| Crystal | Symmetry | System | Method | Specific surface energy [J m-2] |
|---|---|---|---|---|
| (11-20) WHfN2 surface | No. 187 | 8.9 Å thin film | DFT-PBE | 1.6 |